Calculated properties

At the PET-OMat-S (machine-learned potential) level, the point defect V_Si^{×} (6-fold site) in ordered Ge0.5Si2.5N4 (No. 166) (28-atom host supercell, chemical potentials taken from the elemental phases) shows a formation energy of 8.55 eV.